First-principles data

Q: What does DFT-r2SCAN give for WTi2Ge2Si4 (space group C2/m)?
A: The mean Ti-site bond distance (CN = 10) is 2.699 Å.